First-principles data

We ran DFT-HSE06 on the orthorhombic CuGa₂AsSe₂(100) surface (Cmc2₁, #36) (11.9 Å film) and found that its computed smallest direct gap is 1.300 eV.

When the hexagonal Ba₃RhC₃N₃(0001) surface (P6₃/m, #176) (8.6 Å film) is calculated with DFT-PBEsol, the surface energy is 0.55 J/m².